Computed values

At the AM05 level, Sc6SnPbS in P3m1 shows a density of states N(E) averaged over approximately E_F ± 0.4 eV of 1.134 states/eV per atom.
At the PET-OMAD-S (machine-learned potential) level, K substituting for Sr in Ba2SrTaO6 in P21/c (1 in 4) shows an energy of substitution of 5.00 eV.